Calculated properties

LDA gives the (111) surface of CaF2-type cobalt disilicide (18.6 Å film) an electron work function of 5.28 eV. When CoSi2 (Fm-3m) is measured, the work function is 4.4 eV.